{"formula": "YScC", "sg": "No. 146", "xc": "r²SCAN", "shear modulus G [GPa]": 44, "elastic modulus (E) [GPa]": 111}
{"formula": "Cs2GeF6", "sg": "No. 225", "xc": "r2SCAN+rVV10", "B_0 [GPa]": 22}
{"formula": "CoNiBeSi", "sg": "No. 216", "case": "temperature: 1600", "xc": "PET-OMat, by classical dynamics at 300 K", "linear thermal expansivity at 300 K by molecular dynamics using a universal machine-learned force field [ppm/°C]": 12.9}
{"formula": "Al4Sb2Te2Se", "sg": "No. 9", "xc": "an optimally tuned hybrid (PBE-based, with a spin-orbit correction)", "theoretical smallest vertical gap minus fundamental gap at the optimally tuned hybrid level [eV]": 0.11}
{"formula": "NaRh2Au2In7", "sg": "No. 35", "xc": "r²SCAN", "volume per atom [Å3/atom]": 22.6}
{"formula": "In2Hf7N8", "sg": "No. 164", "xc": "r2SCAN, with faces that a learned potential relaxed and DFT didn't", "E_form of a 5 nm particle from MLFF-relaxed slabs not re-relaxed in DFT [eV atom⁻¹]": -1.468}
{"formula": "Zn2(N3)N", "sg": "No. 33", "xc": "r²SCAN", "ρ [g/cm^3]": 4.11, "E_compound − E_competing phases [meV per atom]": 212, "E_coh per atom [eV atom⁻¹]": 3.49}
{"formula": "Ag2In8As7Te3", "sg": "No. 8", "xc": "r²SCAN", "formation enthalpy [eV atom⁻¹]": -0.33}